DFT results

According to PBE+D3(BJ), Sb4STe5 (Pm) has an enthalpy of formation of -0.14 eV/atom. At the PET-MAD-S 1.6 (machine-learned potential) level, LiCuIBr (R3m) shows a VRH shear modulus G of 8.75 GPa, a polycrystalline Young's modulus (Hill) of 23.84 GPa, a C11 of 46.01 GPa, a C12 of 23.52 GPa, a C13 of 18.41 GPa and a C33 of 47.40 GPa. According to PW91, a sheet of GeSc2SeTe3 (remark: doubtful) has a work function of 4.91 eV. At the DFT (PBEsol) level, Ni3AgAl4 (Cmmm) (+1.5% biaxial strain in the (001) plane, other dimensions held) (remark: doubtful) shows an elastic strain energy of 5.413 meV atom⁻¹.